ordered Cd0.6Hg0.4Se0.2S0.8 [Imm2, No. 44]; PBEsol; formation energy -0.43 eV per atom